Calculated properties

rev-vdW-DF2 predicts that the band of the antisymmetric C-H stretch of CH3 bonded to Si (6 modes per cell) at the reacting site before the step O-H* + HfCl4 → O-HfCl3* + HCl on TMS-functionalized SiO$_{2}$(101) (α-cristobalite, 2.4 OTMS and 2.4 OH per nm²) (1.6 nm² supercell) (remark: such values missed their lab check in r2SCAN+rVV10; one of several forms of this termination) has an intensity-weighted band centre (harmonic) of 3021 cm-1.
RPBE on r2SCAN geometries predicts that a germanium interstitial defect in zirconium disilicide [Cmcm] (remark: not checked against measurements; it pushes an atom of Si off its site) has a solution energy of Ge relative to bulk Ge of 3.19 eV.
r2SCAN on HSE06 geometries gives the nitrogen vacancy complexed with a silicon substitutional on boron in h-boron nitride (at the measured lattice, charge +1, spin 1/2, about C2 symmetry, nucleus: Si with 2 N at 1.71 Å, part of the defect, 2.21 Å from the atom with the most spin) (remark: the isotropic part lacks core polarization) an isotropic part of the ²⁹Si hyperfine tensor of 112 MHz and an anisotropic HF interaction constant b for ²⁹Si (defined by A∥ = a + 2b) of -22.8 MHz.
PW6B95-D3(BJ)//ωB97X-D3(BJ) gives the gas-phase reaction of MoO$_{2}$I$_{2}$ with CH$_{3}$CH(CH$_{3}$)OH giving MoO$_{2}$(CH$_{3}$CH(CH$_{3}$)O)I and HI (remark: the same calculation in ωB97M-V missed its lab check on activation energies) a ΔH‡ (298 K, singlet path, vs. separated reactants) of 33.8 kJ/mol.
rev-vdW-DF2//r2SCAN+rVV10 predicts that the reaction H2O(g) → O(surface) + H2(g) on initially bare GaAs(110), after adsorbing 2.2 O per nm² (1.35 nm² cell) (remark: r2SCAN+rVV10 missed its lab check on metals; a rebuilt layer, which a real surface needn't reach) has a mean ΔE$_{rxn}$ from zero up to this coverage of -0.10 eV.
ωB97X-D3(BJ) predicts that the transition state of the gas-phase protolysis Ru(CH3)Cp(CO)2 + HCOOH → Ru(HCOO)Cp(CO)2 + CH4 (reaction step 1 of 2 on the singlet potential energy surface) has a separation of the hydrogen and carbon atoms between which the reaction forms a bond of 1.27 angstrom and a H–C Mayer BO (bond made in the reaction) of 0.52.
r2SCAN with half a core hole predicts that an O atom (neighbours Zn at 1.96 Å (which has 4 O), In at 2.09 Å (4 O), In at 2.14 Å (6 O), Zn at 2.22 Å (5 O)) in amorphous oxide of In and Zn in the atomic ratio 1:1 (non-defective cell, melt-quench realization 5, spectrum broadened by 1 eV, photon energies calibrated using the experimental ZnO peak) (remark: such values missed their lab check; a learned potential made the glass) has an O K-edge NEXAFS peak position (5th of 5) of 545.6 eV.
rev-vdW-DF2 on r2SCAN+rVV10 geometries predicts that one Cl atom on freestanding h-BN monolayer with a V_B defect having its 3 rim sites occupied by substitutional O (activated complex for permeation) (remark: bonds of the sheet break open) has a total spin magnetic moment of 1 μ_B.
ωB97M-V/SMD//B3LYP-D4 with 12 explicit outer waters and a learned potential's vibrations predicts that the aqueous conversion of [Ce(C3H2O4)(OH)(H2O)4]⁺ (pentagonal bipyramidal, singlet, ligand bound by 2 carboxyl O) to [Ce(C3H3O4)(OH)2(H2O)5]⁺ (dodecahedral, singlet, ligand bound by 1 carboxyl O, protonated at carboxyl O) (balanced by liquid water; ligand, in any protonation state: malonate) (remark: not checked against measurements; unsure by about 10 kJ/mol) has a Gibbs energy change under standard-state conditions at 25 °C of 20.0 kJ/mol.
rev-vdW-DF2 gives an ordered monolayer of the alkyne C10H18 (C-H* + R-C≡CH → C-CH=CHR*, R = octyl) on diamond(111) surface whose top C atoms each carry one H (Γ = 5.21 molecules nm⁻², 2/cell) (remark: this kind of calculation missed its lab check; such tilts were far too large) a mean tilt angle θ of the tails relative to the surface normal of 25.5 °.
DFT (r2SCAN) gives Sc on Si's site in Si2CN4 [Aea2] a r$_{min}$(Sc–N), charge state q = 0 of 2.01 angstrom, a Sc displacement from the ideal lattice site, charge state 0 of 0.30 angstrom, a r$_{min}$(Sc–N), charge state q = -1 of 2.03 angstrom and a Sc displacement from the ideal lattice site, charge state -1 of 0.35 angstrom.
hybrid DFT (HSE06) predicts that a gallium substitutional on silicon complexed with a gallium substitutional on silicon in 4H-silicon carbide (4H polytype, charge -1, spin 1/2, on the hexagonal site of Si and the hexagonal site of Si, about Cs symmetry, nucleus: C with 4 Si at 1.88 to 1.89 Å, 6.15 Å from the atom with the most spin, mean of 2 alike) has a principal ¹³C hyperfine coupling constant of smallest magnitude of 2.23 MHz, an intermediate-magnitude principal value of the ¹³C hyperfine tensor of 2.30 MHz, an A(¹³C) principal value (largest in magnitude) of 9.62 MHz and a core-polarization contribution to the ¹³C isotropic hyperfine coupling constant of -2.67 MHz.
ωB97M-V//ωB97X-D3(BJ) predicts that the gas-phase dissociation CrCp(NH2)⁺ → Cr(NH2)⁺ + Cp (remark: not checked against measurements) has a 0 K dissociation energy of 3.82 eV.
r2SCAN+rVV10 predicts that the band of the bend of SiH bonded to three Si (12 modes per cell) at the reacting site before the step Si-H* + Ru(EtCp)(dmpd) → Si-Ru(EtCp)* + Hdmpd (dmpd = 2,4-dimethylpentadienyl) on Si(100)-(2×1), with one H on each dimer atom (1.2 nm² cell) has a lowest harmonic normal-mode frequency within the band of 597 cm-1 and a highest harmonic frequency in the band of 639 cm-1.
r2SCAN+rVV10 predicts that the band of the antisymmetric C-H stretch of CH3 bonded to N (the 3rd highest in wavenumber of 3 such; one mode per cell) at the reacting site after the step N-H* + Hf(NMe2)4 → N-Hf(NMe2)3* + HNMe2 on β-Si3N4(10-10) with 4.5 NH2 and 4.5 NH per nm² (1.3 nm² cell) (remark: such values missed their lab check in r2SCAN+rVV10; the product may have lower forms) has a wave number (harmonic) of 2885 cm-1, an anharmonic frequency (Morse estimate) of 2756 cm-1 and a harmonic wavenumber ν̃ of the deuterated analogue (D instead of H) of 2133 cm-1.
LAK on r2SCAN geometries gives an O atom (bonded to 1 In, 1 Ga and 1 Zn; 3.87 Å from the defect) at interstitial H (charge -1; as a hydroxyl; nearest metals Zn at 2.5 Å, Zn at 2.6 Å, In at 2.8 Å, Ga at 2.9 Å and Zn at 3.1 Å) in InGaZnO$_{4}$ (amorphous, low density, 5.24 g/cm³) (remark: such values missed their lab check; a learned potential made the glass; the structure isn't a minimum in HSE06; metals trap two of the electrons, and in HSE06 such forms are almost never as stable as charge +1) a ¹⁷O quadrupole coupling constant (C_Q) of 3.54 MHz.
rev-vdW-DF2 predicts that the reaction H2O* → OH* + H* on Rh(111) precovered with 1.9 acac per nm² (1.57 nm² cell, acac: acetylacetonate) (remark: this method missed its lab check on clean surfaces' barriers; the clean surface's cell may differ in width) has a TS energy shift, covered minus clean surface, gas-referenced of -0.20 eV.
RPBE//r2SCAN+rVV10 gives the etch step (*Ge)2(*GeI)GeI + Br(g) → (*Ge)2GeIBr + *GeI• (Br• breaking the Ge-Ge dimer bond) on Ge(100)-(2×1):I with one I on each dimer atom (surface unit cell of 1.28 nm²) (remark: r2SCAN+rVV10 missed its lab check on barriers; its electronic state is in doubt; semilocal DFT tends to lower or remove radicals' barriers; the etchant has already bound at the start; the saddle may be that of another motion; without the halogen atom's spin-orbit coupling) a TS energy relative to separated reactants of 0.29 eV.
r2SCAN-D4/SMD//B3LYP-D4 gives the HF-driven Si-O bond-breaking step of Si(CH$_{3}$)$_{2}$-O within the low-k organosilicate model ring Si(CH$_{3}$)$_{2}$O(SiH$_{2}$O), in water (associative attack at 1 molar etchant, with 3 more water molecules included explicitly) (remark: this method missed its lab check; a structure keeps a stray imaginary mode) a ΔG‡(25 °C, largest rise from reactants or any earlier minimum) of 32.6 kJ/mol and a log₁₀(k$_{TST}$/s⁻¹) per bond (25 °C, [etchant] = 1 M) of 7.1.
hybrid DFT (HSE06) gives Ni on Si's site in zinc-blende SiGe [F-43m] (an ordered alloy, charge +1, spin 1/2, about C3v symmetry, nucleus: Si with 4 Ge at 2.40 Å, 7.86 Å from the atom with the most spin, mean of 3 alike) (remark: sensitive to the k-mesh; rough, as it's sensitive to the k-mesh; the isotropic part lacks core polarization) a ²⁹Si principal hyperfine coupling constant (smallest in magnitude) of -2.18 MHz, an intermediate-magnitude principal value of the ²⁹Si hyperfine tensor of -2.22 MHz and a largest-magnitude principal value of the ²⁹Si hyperfine tensor of -5.19 MHz.
DFT (r2SCAN) gives the (11$\bar{2}$1) twin boundary in WC-type TaN with interstitial Al (ground-state solute position, one solute per 0.66 nm² of boundary) a nearest N neighbour distance from the Al solute of 1.80 angstrom, a Bader charge of the aluminum solute of 1.75 e, a Hirshfeld magnetic moment on the Al solute atom of 0.00 μ_B and a Voronoi volume of the Al solute of 12.2 Å^3.
HSE06 on r2SCAN geometries predicts that GaN (P63mc) with Zr on 2.78% of the Ga sites (1.2×10²¹ cm⁻³) (periodic array of neutral dopants, at the undoped r2SCAN lattice, no spin-orbit coupling) (remark: not checked against measurements) has a number of free electrons per dopant atom of 1 and a calculated bandgap of the undoped material of 3.199 eV.
PBE0-D3(BJ)//ωB97X-D3(BJ) gives the reactant complex of the gas-phase ligand exchange Rh(EtCp)(CO)2 + AlH3 → RhH(CO)2 + AlH2(EtCp) (multiplicity: singlet) (remark: not checked against measurements) a relative enthalpy at 298 K (vs. separated reactants) of -75.8 kJ/mol.
r2SCAN ΔSCF on r2SCAN+rVV10 geometries gives a surface O atom (bonded to Mo of the adsorbate; 3.6 Å above the adsorbate-free surface's top heavy atom) beside reacted MoF6 (split into F5MoO (with O from the slab, on La) and F (on La)) on bare hexagonal La2O3(0001) (coverage 0.83 per nm²) (remark: its lab check passed, but had no case like this; other products may be lower; a little less sure, as it converged slowly) a BE(O 1s) relative to E$_{vac}$ of the surface prior to adsorption (single-line experimental calibration) of 536.83 eV.
hybrid DFT (HSE06) predicts that vanadium (V, which isn't a vacancy) on Ga's site in β-Ga2O3 [C2/m] (on the Ga site with 4 O neighbours at a mean 1.84 Å, net spin 0 μB at charge +2 and 1 μB at charge +1, in a metastable form at charge +1) (remark: the host also self-traps holes; such barriers missed their lab check, and real ones can be far lower) has a classical hole trapping barrier from configuration-coordinate potential energy curves, defect charge +1 before capture of 0.09 eV and a Marcus-theory energy barrier to hole capture, initial charge +1 of 0.08 eV.
rev-vdW-DF2 predicts that the reaction Me-amd* → CH3NC(CH3)NCH2* + H* on Ru(10-15) precovered with 23.6 B per nm² (1.35 nm² cell, Me-amd: N,N'-dimethylacetamidinate) (remark: this method missed its lab check on clean surfaces' barriers; the barrier may be far too high, as the path may not begin at the reactant's lowest pose; the surface itself rearranges; the search may have missed a lower arrangement of the layer; the barrier may be too low, as DFT didn't follow the whole path) has a TS energy shift, covered minus clean surface, gas-referenced of -0.21 eV.
DFT (r2SCAN) gives an O atom (bonded to 2 In and 2 Ga; 3.43 Å from the defect) at interstitial H (charge -1; as a hydroxyl; nearest metals Ga at 2.5 Å, Ga at 2.6 Å, In at 2.7 Å, In at 3.2 Å and Ga at 3.2 Å) in amorphous oxide of In and Ga in the atomic ratio 1:2 (remark: such values missed their lab check; a learned potential made the glass; metals trap two of the electrons, and in HSE06 such forms are almost never as stable as charge +1) a ¹⁷O quadrupole coupling constant (C_Q) of -2.57 MHz and an electric field gradient asymmetry parameter of 0.50.
harmonic transition-state theory on optB88-vdW//rev-vdW-DF2 predicts that SiHCl$_{3}$* → SiHCl$_{2}$* + Cl* on Si-terminated C54-TiSi$_{2}$(111) with preadsorbed CH$_{3}$CH(CH$_{3}$)O at 4.4 nm⁻² (1.36 nm² surface supercell) (remark: the same calculation in rev-vdW-DF2 missed its lab check on clean surfaces' barriers; the layer has a lower arrangement that the search missed; the surface itself rearranges; counts from the reactant's rearranged layer; the search may have missed a lower arrangement of the layer; the barrier may be too low, as DFT didn't follow the whole path; a lower path may have been missed) has a log10 of the reactive uptake coefficient at 300 °C, excluding site blocking by the layer of -13.8.
HSE06 on r2SCAN geometries predicts that an O atom (bonded to 4 In at 2.12 to 2.30 Å) in amorphous oxide of In and Zn in the atomic ratio 5:1 (defect-free quenched configuration #7) (remark: such values missed their lab check; a learned potential made the glass) has a ¹⁷O quadrupole coupling constant (C_Q) of -2.41 MHz.
DFT (PBEsol) gives polar orthorhombic (Pca21) ZrO2 with Er on 6.25% of the cation sites and compensating vacancies on 1.56% of the O sites (clamped to the polar phase's (001) plane at -2% biaxial strain, in its own lowest orientation, one quasi-random Zr30Er2O63 cell) (remark: not checked against measurements) a pseudocubic short-axis length of 4.963 angstrom, a middle pseudocubic lattice parameter of 5.159 angstrom and a longest pseudocubic lattice parameter of 5.289 angstrom.
hybrid DFT (HSE06) predicts that O_i near the SiO$_{2}$/Al$_{0.25}$Ga$_{0.75}$N interface, both polar faces of Al$_{0.25}$Ga$_{0.75}$N (5.1 Å into the Al0.25Ga0.75N from interface 2, the N face, (000-1), of Al0.25Ga0.75N against SiO2, bonded to 2 Al + 2 Ga at charge +2, bonded to 3 Al at charge -2) (remark: one site in one model; includes a wider rearrangement of the stack; the defect moves or rebonds away from this site; this method missed its lab check) has a vertical trap level above E$_{V}$ of Al$_{0.25}$Ga$_{0.75}$N, charge state +1 → +2 of 0.19 eV, a relaxation energy after the vertical transition from charge +1 to +2 of 0.95 eV and a ΔQ = (Σ m$_{i}$ ΔR_i²)^½ between charge states +2 and +1 of 2.0 amu^½ Å.
DFT (r2SCAN) gives a Ga atom (bonded to 4 O; to 5 O without the defect; 2.11 Å from the defect) at an O vacancy (charge +2; the missing O was bonded to 1 Ga and 3 Zn; nearest metals Ga at 2.1 Å, Zn at 2.4 Å, Zn at 2.4 Å, Zn at 2.6 Å and Zn at 3.3 Å) in amorphous oxide of Ga and Zn in the atomic ratio 1:2 (remark: such values missed their lab check; a learned potential made the glass; includes a lasting rearrangement of the glass) a gallium-71 quadrupolar coupling C_Q of 22.8 MHz and an electric field gradient asymmetry parameter of 0.52.